Relaxed structures from a DFT study of a recoiling P atom in InP (F-43m); bonded to 4 In, 144-atom cell at 0 K, 29° from pointing at a bonded neighbour, on a line that passes 1.2 Å from the In atom 2.2 Å ahead

They can include metastable forms, forms that only their symmetry keeps from distorting, and reference structures, such as a clean host or a free molecule. Many lattices were held, and may come from another functional. Learned potentials proposed many of the starting structures, and made any amorphous part.

A supercell after a recoil (72 In and 72 P atoms), relaxed in r2SCAN:
144
Lattice="11.8041 -8.8531 -8.8531 11.8041 -8.8531 8.8531 -11.8041 -8.8531 8.8531" pbc="T T T"
In 8.883 -8.955 -5.887
P 7.371 -10.413 -4.457
P 13.312 -10.35 -4.505
In 11.951 -14.664 -2.978
In 8.875 -11.846 -2.977
In 15.147 -11.447 -3.046
In 5.903 -8.897 -3.013
In 11.868 -8.907 -2.979
P 13.506 -13.088 -1.607
P 7.388 -13.309 -1.509
P 4.43 -10.352 -1.511
P 10.362 -10.37 -1.514
P 7.398 -7.452 -1.532
P 4.461 -4.471 -1.526
P 18.526 -14.099 -0.768
In 2.951 -14.79 -0.068
In 8.896 -14.779 -0.071
In 14.775 -14.685 -0.057
In 11.883 -11.831 -0.06
In 5.921 -5.975 -0.074
In 5.902 -11.84 -0.044
In 2.95 -8.898 -0.024
In 8.877 -8.909 -0.039
In 2.977 -3.012 -0.049
P 1.446 -16.254 1.377
P 7.387 -16.237 1.38
P 13.307 -16.224 1.406
P -1.498 -13.323 1.407
P 4.421 -13.322 1.416
P 10.372 -13.311 1.403
P 7.395 -10.385 1.435
P -1.506 -7.421 1.423
P 4.442 -7.42 1.431
P 1.475 -4.477 1.414
P -1.474 -1.547 1.431
P 19.201 -16.332 1.513
P 16.216 -13.229 1.464
P 1.469 -10.368 1.452
P 13.23 -10.367 1.531
In 2.919 -17.708 2.848
In 8.865 -17.705 2.831
In 14.756 -17.72 2.893
In -0.011 -14.801 2.893
In 5.902 -14.802 2.887
In 11.799 -14.802 2.906
In 17.715 -14.749 2.889
In 2.945 -11.868 2.907
In 8.868 -11.88 2.899
In -2.995 -11.849 2.888
In -0.021 -8.881 2.908
In 5.903 -8.918 2.891
In -2.928 -5.927 2.925
In 2.954 -5.939 2.89
In 0.03 -2.995 2.912
In 14.691 -11.876 2.992
In 11.759 -8.893 2.963
P 7.357 -19.162 4.259
P 4.403 -16.27 4.334
P 4.447 -4.439 4.34
P 13.275 -19.201 4.372
P -1.439 -16.294 4.399
P 10.309 -16.277 4.376
P 16.243 -16.256 4.366
P 1.478 -13.354 4.386
P 13.237 -13.36 4.445
P -4.412 -13.326 4.403
P 7.366 -13.341 4.379
P -1.48 -10.385 4.368
P 4.427 -10.386 4.374
P 10.299 -10.405 4.41
P -4.38 -7.378 4.445
P 1.482 -7.406 4.376
P 7.405 -7.437 4.368
P -1.442 -4.452 4.396
In 5.749 -6.096 5.727
In 8.898 -20.462 5.792
In 5.539 -18.091 5.763
In -0.01 -11.877 5.841
In 2.905 -8.95 5.836
In 14.753 -20.661 5.863
In 11.828 -17.706 5.854
In 8.718 -14.927 5.867
In -2.931 -14.82 5.858
In 2.955 -14.843 5.868
In 14.776 -14.805 5.873
In 5.888 -11.868 5.862
In 11.734 -11.909 5.897
In -5.879 -11.82 5.861
In -2.875 -8.86 5.877
In 8.827 -8.938 5.875
In -5.905 -5.927 5.885
P 7.149 -16.479 7.247
P 13.277 -22.145 7.332
P -1.416 -13.392 7.338
P 10.229 -13.408 7.332
P 4.414 -13.341 7.342
P -4.367 -10.359 7.328
P 1.454 -10.406 7.332
P 13.275 -10.435 7.323
P 4.343 -7.475 7.346
P -7.38 -7.432 7.334
P -1.373 -7.345 7.31
P 6.893 -21.04 7.379
P 10.359 -19.135 7.375
P 1.622 -16.412 7.404
P 13.296 -16.261 7.355
P 7.351 -10.386 7.356
In 8.989 -23.844 8.842
In 11.801 -20.685 8.814
In 8.76 -17.714 8.808
In 0.085 -14.883 8.814
In 5.884 -14.859 8.792
In 11.78 -14.803 8.808
In -2.89 -11.868 8.775
In 2.942 -11.861 8.821
In 8.831 -11.877 8.825
In 11.831 -8.961 8.805
In -5.881 -8.906 8.796
In 0.036 -8.867 8.8
In 5.896 -8.893 8.835
In 5.149 -19.93 9.005
In 3.107 -17.903 8.971
P -4.39 -13.344 10.221
P 7.326 -19.192 10.308
P -1.471 -16.273 10.301
P 7.36 -13.364 10.28
P 1.454 -13.323 10.312
P -7.371 -10.368 10.273
P -1.453 -10.358 10.256
P 4.415 -10.378 10.292
P 4.428 -16.22 10.38
In -2.946 -14.775 11.748
In -5.85 -11.88 11.682
In 5.929 -17.68 11.846
In 2.93 -14.764 11.811
In 5.894 -11.871 11.751
In -0.029 -11.835 11.779
P 4.423 -19.214 13.252
P 1.457 -16.265 13.259
P -1.532 -13.298 13.296
P 4.421 -13.303 13.271
In 2.932 -17.761 14.724
In 0.007 -14.773 14.722
P -1.409 -16.356 16.139
